Calculated properties

With r²SCAN+D3(BJ)-ATM, we obtain for a vanadium atom occupying a Hf lattice site (site 4 of 5) in trigonal CHf5N5Nb in P3m1 (1 in every 15 substituted) (remark: doubtful: it includes the strain energy of another functional's geometry) a substitution energy of 1.60 eV.